{"formula": "BaMg2Au (001)", "sg": "Cmcm", "case": "16.8 Å slab", "xc": "HSE06", "work function [eV]": 3.15}
{"formula": "In3Ga4Ge2 (10-10)", "sg": "P-62m", "case": "6.3 Å slab", "xc": "SG4", "work function [eV]": 3.98}
{"formula": "In2Te (001)", "sg": "C2/m", "case": "12.4 Å slab", "xc": "mBEEF", "remark": "doubtful", "work function [eV]": 4.46}
{"formula": "SrPdIn (10-10)", "sg": "P-62m", "case": "19.6 Å slab", "xc": "r2SCAN", "work function [eV]": 2.52}